First-principles data

Sr$_3$PrRhO$_6$ (space group R-3c, no. 167)
functional: r2SCAN meta-GGA
distance to the next valence band: 0.00 eV

Ba$_2$HOI (space group C2/m, no. 12)
functional: r2SCAN+rVV10
distance to the next valence band: 0.13 eV

scheelite-type PbWO$_4$ (space group I4$_1$/a, no. 88)
functional: r2SCAN meta-GGA
distance to the next valence band: 0.20 eV

C$_{16}$H$_{12}$FNO$_5$S (space group P-1, no. 2)
functional: r2SCAN+rVV10
distance to the next valence band: 0.08 eV

ZnBeTe$_2$ (space group Pmn2$_1$, no. 31)
functional: r2SCAN+rVV10
distance to the next valence band: 0.03 eV

LiGaSnF6 (space group P312)
functional: r2SCAN meta-GGA
distance to the next valence band: 2.88 eV

Ba2AgScO4 (space group P4/mmm)
functional: r2SCAN meta-GGA
distance to the next valence band: 0.00 eV

Ca$_2$SnSe$_3$ (space group P-3m1, no. 164)
functional: r2SCAN+rVV10
distance to the next valence band: 1.16 eV

Ba2CaS3 (space group P-3m1)
functional: r2SCAN+rVV10
distance to the next valence band: 0.03 eV

Ba$_4$Bi$_3$SbO$_{12}$ (space group C2/m, no. 12)
functional: r2SCAN meta-GGA
distance to the next valence band: 0.43 eV

K2IrCl5·H2O (space group Pnma)
functional: r2SCAN meta-GGA
distance to the next valence band: 0.00 eV

Na$_2$Ca$_3$Br$_8$ (space group C2/m, no. 12)
functional: r2SCAN+rVV10
distance to the next valence band: 0.01 eV